Simulation summary

formula	functional	remark	E_a,app (from the gas-phase reactant) [eV]
SiI4* dissociation to SiI3* + I* on the CoSi(100) surface exposing both Co and Si	RPBE//rev-vdW-DF2	further bonds break past the saddle	-1.43